Calculated properties

monoclinic ordered K<sub>0.5</sub>Na<sub>0.5</sub>TlI<sub>2</sub> [P2/m, monoclinic], ε_[100] = -3%, uniaxial by HSE -> theoretical minimum vertical band gap 3.589 eV
monoclinic ordered Al<sub>0.2</sub>In<sub>0.4</sub>Ga<sub>0.4</sub>As [Cm, monoclinic] by r²SCAN -> average nearest-neighbor distance around Al (CN = 4) 2.471 Å, average nearest-neighbor distance around In (CN = 4) 2.625 Å
monoclinic ordered NbAs<sub>0.25</sub>P<sub>0.75</sub> [C2, monoclinic], +0.75% (001) biaxial strain by PET-OMat-S (machine-learned potential) (remark: without LO-TO splitting) -> highest optical phonon frequency at Γ 373 cm^-1
cubic Cs<sub>2</sub>HfCl<sub>6</sub> [Fm-3m, cubic] by r²SCAN -> average volume per atom 32.1 Å3/atom
orthorhombic BaIr<sub>2</sub>B<sub>2</sub> [Fddd, orthorhombic] by GGA-PBEsol -> θ<sub>D</sub> from elastic constants 332.9 K
BaSrMg2SeS3 [Pmm2] by optB88-vdW -> average volume per atom 25.5 Å3/atom
tetragonal CaCuTeF [P4/nmm, tetragonal] by DFT-LDA -> hole conductivity effective mass (directional harmonic mean) 0.440 m_0
tetragonal CdMnSn [P4/nmm, tetragonal] by rVV10 (remark: not the ground state) -> enthalpy of formation 0.17 eV per atom